First-principles data

C15 HfNi2 (space group Fd-3m, cubic), Co incorporated on the Ni sublattice (Co_Ni), substituted fraction x = 1/16 by SevenNet-l3i5 (machine-learned potential) => substitution energy 0.1 eV
monoclinic ordered Hf0.75Zr0.25Se2 (space group P2/m, monoclinic), P incorporated on the Se sublattice (P_Se) (site 2 of 4), substituted fraction x = 1/16 by DFT-LDA (remark: doubtful: it includes the strain energy of another functional's geometry) => substitution energy 1.7 eV
triclinic AsGa2In2Sb3 (space group P1, triclinic), Ti incorporated on the Ga sublattice (Ti_Ga) (next to 4 Sb), substituted fraction x = 1/8 by DFT-LDA (remark: doubtful: it includes the strain energy of another functional's geometry) => substitution energy 1.1 eV
orthorhombic Ag2S (space group Cmcm, orthorhombic), N incorporated on the S sublattice (N_S), (001)-oriented, in-plane biaxial strain of -2.4%, 1 of 8 sites doped by DFT (PBEsol) => substitution energy 2.8 eV
monoclinic Mo2SeTe7W2 (space group Pm, monoclinic), Sb incorporated on the Te sublattice (Sb_Te) (site 5 of 7), substituted fraction x = 1/14 by optB88-vdW (remark: doubtful: it includes the strain energy of another functional's geometry) => substitution energy 0.9 eV
InGa2SbAs2 (space group P3m1), Fe substituting for Ga (next to 1 As and 3 Sb), 1 in 8 by DFT-LDA (remark: doubtful) => substitution energy 1.7 eV
cubic SnTe2 (space group Pa-3, cubic), As incorporated on the Te sublattice (As_Te), substituted fraction x = 1/16 by DFT (PBEsol) => substitution energy 0.0 eV
zinc-blende CdTe, Al incorporated on the Cd sublattice (Al_Cd), substituted fraction x = 1/16 by rev-vdW-DF2 (remark: doubtful: it includes the strain energy of another functional's geometry) => substitution energy 0.6 eV
rutile F2Zn (space group P42/mnm, tetragonal), Al incorporated on the Zn sublattice (Al_Zn), substituted fraction x = 1/8 by r2SCAN meta-GGA (remark: doubtful) => substitution energy -2.0 eV
hexagonal GaSeTeTl (space group P-6m2, hexagonal), Sb incorporated on the Te sublattice (Sb_Te), substituted fraction x = 1/8 by r²SCAN+rVV10+SOC (remark: doubtful: it includes the strain energy of another functional's geometry) => substitution energy 1.2 eV
CuPt-ordered In0.5Ga0.5Sb, Si incorporated on the In sublattice (Si_In), substituted fraction x = 1/7 by PET-OMat-S (machine-learned potential) => substitution energy 0.7 eV
rhombohedral ordered W0.5Mo0.5S2 (space group R3m, rhombohedral), P incorporated on the S sublattice (P_S) (site 4 of 4), substituted fraction x = 1/16 by r²SCAN+D3(BJ) => substitution energy 1.8 eV
trigonal ordered GaSe0.75S0.25 (space group P3m1, trigonal), Si incorporated on the Ga sublattice (Si_Ga) (site 3 of 4), substituted fraction x = 1/16 by SevenNet-l3i5+D3(BJ) (machine-learned potential) => substitution energy 0.4 eV
tetragonal SnTeZr (space group P4/nmm, tetragonal), Hf incorporated on the Zr sublattice (Hf_Zr), substituted fraction x = 1/8 by AM05 (remark: doubtful: it includes the strain energy of another functional's geometry) => substitution energy 0.5 eV
cubic AsLi4P3Zn4 (space group P-43m, cubic), C incorporated on the As sublattice (C_As), substituted fraction x = 1/4 by PET-OMAD-S+D3(BJ) (machine-learned potential) => substitution energy 3.0 eV
monoclinic C3Hf5N2 (space group C2/m, monoclinic), O incorporated on the C sublattice (O_C) (site 1 of 2), substituted fraction x = 1/9 by DFT (PBE) => substitution energy -3.2 eV